* AlAg7 in No. 12, neutral Ag vacancy (V_Ag) (next to 12 Ag), 32-atom cell, Ag-rich growth conditions: DFT-HSE06 (remark: doubtful: it includes the strain energy of another functional's geometry) defect formation energy 0.79 eV
* ZnPtBa in No. 194, neutral Zn vacancy (V_Zn), 24-atom supercell, elemental reference states: DFT-HSE06 (remark: doubtful: it includes the strain energy of another functional's geometry) defect formation energy 1.08 eV
* PtCaGe in No. 157, neutral Pt self-interstitial (Pt_i), 27-atom supercell, elemental reference states: DFT-HSE06 (remark: doubtful: it includes the strain energy of another functional's geometry) defect formation energy 0.54 eV
* AlNi2Nb in No. 194, neutral Al vacancy (V_Al), 32-atom supercell, elemental reference states: r²SCAN+rVV10 defect formation energy 3.45 eV